Computed values

| compound | symmetry | case | theory | result |
|---|---|---|---|---|
| Cd₂SeTe | P3m1, #156 | ε_biax = +2.25% in the (0001) plane, all other strains zero | SevenNet-l3i5 (machine-learned potential) | lowest zone-centre optic mode frequency (negative when imaginary) 32.94 1/cm |
| α-Ti | - | biaxially strained by +1.6% in the (0001) plane | MEAM (force field) | strain energy per atom 5.057 meV/atom; ⟨σ∥⟩ (tension positive) 2.783 GPa |
| WMoSeS2Te | - | sheet, +1.6% uniaxial strain along a shortest lattice vector, other dimensions held | HSE06@PBE | theoretical bandgap energy 1.96 eV |
| LaGd3O6 | P3m1 | - | HSEsol | largest local magnetic moment (spin contribution) 6.869 μ_B |
| Eu₄Au₉Hg₁₃ | P-6m2, #187 | - | PBE+U | atomic volume 25.1 Å3/atom |
| PdNiGeSi | Pm, #6 | ε_[100] = +0.8%, uniaxial | GGA-PBEsol | a-axis lattice constant 5.503 Å; unit-cell parameter b 3.399 Å; c 5.911 Å; density ρ 7.984 g cm⁻³; mean distance to the closest neighbouring atom 2.356 Å; smallest first-neighbour distance of germanium 2.387 Å |
| CdI2-type SiS₂ | P-3m1, #164 | - | PBE+D3(BJ) | ΔE relative to Ibam 24.98 meV/atom |
| VCuBr₂F | P2/m, #10 | - | GGA-PBEsol | a-axis lattice constant 3.948 Å; unit-cell parameter b 3.497 Å; c 7.096 Å; density ρ 5.108 g cm⁻³; mean distance to the closest neighbouring atom 2.294 Å; interaxial angle β in the conventional cell 103.3 degrees |